Calculated properties

| Formula | Symmetry | Case | Method | Remark | Result |
|---|---|---|---|---|---|
| W$_{3}$S$_{4}$Se$_{2}$ | No. 156 | neutral Se interstitial, relative to the pure elements, supercell of 36 atoms | PBE+D3(BJ) | - | formation energy 3.16 eV |
| MgCd$_{2}$SeTe$_{2}$ | No. 156 | - | HSE06@PBE | - | calculated widest gap near the Fermi level 1.487 eV; calculated gap between filled and empty levels 1.487 eV |
| YNbO$_{4}$ (yttrium orthoniobate) | No. 13 | (010) surface, 10.8 Å thick layer | revPBE | - | ionization energy 6.88 eV |
| CdZnSnGeO6 | R3 | - | HSE | doubtful: it includes the strain energy of another functional's geometry | energy of mixing from CdZnSn2O6 and CdZnGe2O6 in the R3 structure 5.210 meV/atom |
| TiRuNiAl | No. 99 | (110) surface, 8.6 Å thick layer | r²SCAN | - | work function 4.57 eV |
| TaWN$_{2}$ | No. 44 | (100) surface, 7.3 Å thick layer | PET-OMat-S (machine-learned potential) | - | surface energy 2.18 J/m² |
| HfTiN2 | C2 | neutral Ti vacancy (site 1 of 3), 36-atom cell, from the pure elements | GGA-PBEsol | doubtful | formation energy 2.92 eV |
| SiC (carborundum) | No. 194 | neutral Si vacancy defect, simulation box of 36 atoms | GGA-PBE | doubtful | density of states within about 0.4 eV of the Fermi level 0.250 states/eV per atom |
| MgAg$_{2}$ | No. 71 | (001) surface, 17.7 Å thick layer | GGA-PBE | - | density of states within about 0.2 eV of the Fermi level 0.306 states/eV per atom |
| ordered HgS$_{0.5}$Se$_{0.5}$ | No. 156 | (11$\bar{2}$0) surface, 8.7 Å thick layer | HSE03 | - | ionization energy 6.06 eV |
| ordered Na$_{2}$Si$_{0.5}$Ge$_{0.5}$O$_{3}$ | No. 8 | neutral O vacancy defect (site 3 of 8), simulation box of 24 atoms | vdW-DF-cx | - | calculated widest gap near the Fermi level 3.222 eV; calculated gap between filled and empty levels 3.222 eV |
| In6PAs3Sb2 | Cm | Sn substituting for In (site 2 of 6), 1 in 12 | GGA-PBEsol | - | density of states within about 0.4 eV of the Fermi level 0.398 states/eV per atom |
| CoNiSi4 | R-3m | (11-20) surface, 3.8 Å film | GGA-PBE | - | surface energy 1.45 J/m² |
| Nb (columbium) | - | (111) surface, 8.6 Å thick layer | GGA-PBE | - | mean distance to the nearest neighbour 2.695 Å; distance between the film's outermost nuclei 6.975 Å; shortest distance between two atoms 2.595 Å |
| ordered GaP$_{0.4}$As$_{0.6}$ | No. 160 | (11$\bar{2}$0) surface, 3.9 Å thick layer | GGA-PBEsol | - | mean distance to the nearest neighbour 2.343 Å; distance between the film's outermost nuclei 2.590 Å; shortest distance between two atoms 2.285 Å |
| ordered W$_{0.25}$Mo$_{0.75}$Se$_{0.25}$Te$_{1.75}$ | No. 6 | - | PBE+D3(BJ) | - | mean spacing of the layers 13.25 Å |